compound  space group  system  functional  length of lattice vector a [Å]  unit-cell parameter c [Å]  average bond length at the dopant site (4 nearest neighbors) [Å]  relative change in volume per atom [%]
Al2 As1 Sb1  R3m, rhombohedral  Be atom occupying an Al lattice site (Be_Al) (next to 1 As and 3 Sb), on 1 of 14 sublattice sites  DFT (PBEsol)  4.136  20.60  2.374  -2.343